First-principles data

hexagonal AuNaC2 (P-6m2, #187) | GGA-PBEsol | highest Γ-point phonon frequency of the simulation cell 1985 1/cm
triclinic TlPS2TeSe (P1, #1) | GGA-PBEsol | mh* (harmonic average over directions) 0.186 m0 | Hill shear modulus 9.39 GPa | VRH-averaged elastic modulus E 24.35 GPa | Poisson's ratio from the Hill-averaged bulk and shear moduli 0.296 | aggregate compressional wave velocity VP 2.545 km/s
cubic LiRbSeO4 (F-43m, #216), at the lattice parameters of CsLiSeO4 | HSE | calculated minimum direct band gap 5.865 eV
trigonal MoTaSe2Te2 (P3m1, #156), -1.6% isotropic strain within the (0001) plane | r²SCAN+rVV10 | strain component in the direction normal to (0001) 0.567 %
orthorhombic NiCu3La6 (Amm2, #38), uniaxial strain ∥ [010]: +0.5% | r²SCAN | maximum first-shell bond length around nickel 3.162 Å | average lateral strain -0.181 %
orthorhombic CdGePAs (I2_12_12_1, #24) | LAK (remark: doubtful: it includes the strain energy of another functional's geometry) | formation energy -0.17 eV/atom
orthorhombic Zr2HfSc (Cmmm, #65) | r²SCAN | volume 23.2 Å^3/atom
tetragonal Cd4RbP2As (P4/mmm, #123) | HSE | theoretical density 5.248 g cm⁻³ | avg. NN distance rNN 2.807 Å | a 4.465 Å | c lattice constant 10.67 Å | ⟨dNN⟩ (Cd site, 4-fold coordination) 2.746 Å